We ran PET-MAD-S 1.6 (machine-learned potential) on Y2Sc2Al3N7 (R-3m) (+5.4% shear strain between [1-100] and [0001]) and found that its strain energy per atom is 13.97 meV atom⁻¹ and its τ is 7.594 GPa.
We ran CHGNet 0.3.0 (machine-learned potential) on BiSbO4 (Cmmm) (+2.4% uniaxial strain along [001]) and found that its strain energy per atom is 4.032 meV atom⁻¹ and its applied uniaxial stress (σ > 0 for tension) is 3.811 GPa.
We ran DFT (PBEsol) on Li8PbO6 (octalithium plumbate) (No. 148) (-3% biaxial strain in (11-20), no Poisson relaxation) and found that its strain energy per atom is 13.03 meV atom⁻¹ and its mean biaxial stress (tension positive) is -7.313 GPa.
When W2ReO9 (No. 164) (biaxial ε∥ = +0.8%, (0001) plane) is calculated with PET-MAD-S 1.6 (machine-learned potential), the strain energy per atom is 1.603 meV atom⁻¹ and the mean biaxial stress (tension positive) is 2.310 GPa.